MACE-MPA-0 (machine-learned potential) run on ordered Cd0.25Zn0.75Pt (I4/mmm) finished: lowest Γ-point phonon frequency excluding acoustic modes (imaginary reported as negative) = 61.90 cm-1
GGA-PBEsol run on CaMgLa2O5 (Immm) finished: lowest Γ-point phonon frequency excluding acoustic modes (imaginary reported as negative) = -158.5 cm-1
PET-OMat-S (machine-learned potential) run on Hf2FePdP2 (P-4m2) finished: lowest Γ-point phonon frequency excluding acoustic modes (imaginary reported as negative) = 98.21 cm-1
HSE06 hybrid DFT run on Li3AcAs2 (P-3m1) finished: lowest Γ-point phonon frequency excluding acoustic modes (imaginary reported as negative) = 93.70 cm-1
GGA-PBEsol run on Nb3CrAl2B2 (P3m1) finished: lowest Γ-point phonon frequency excluding acoustic modes (imaginary reported as negative) = 89.44 cm-1
BEEF-vdW run on TaRh (P21/m) finished: lowest Γ-point phonon frequency excluding acoustic modes (imaginary reported as negative) = 72.93 cm-1
PET-MAD-S 1.6 (machine-learned potential) run on La6Zn4CdSi (Cmmm) finished: lowest Γ-point phonon frequency excluding acoustic modes (imaginary reported as negative) = -27.59 cm-1
GGA-PBEsol run on aluminum monophosphide (P63/mmc) finished: lowest Γ-point phonon frequency excluding acoustic modes (imaginary reported as negative) = -245.5 cm-1
PET-OMat-S (machine-learned potential) run on MoReIrGe (F-43m) finished: lowest Γ-point phonon frequency excluding acoustic modes (imaginary reported as negative) = 105.4 cm-1
GGA-PBEsol run on In3Al2P4As (Imm2) finished: lowest Γ-point phonon frequency excluding acoustic modes (imaginary reported as negative) = 49.55 cm-1
PBEsol+SOC run on MgTaOs2 (P4/mmm) finished: lowest Γ-point phonon frequency excluding acoustic modes (imaginary reported as negative) = 119.4 cm-1
PET-OMat-S (machine-learned potential) run on Rb3TcH6 (Fm-3m) finished: lowest Γ-point phonon frequency excluding acoustic modes (imaginary reported as negative) = -86.62 cm-1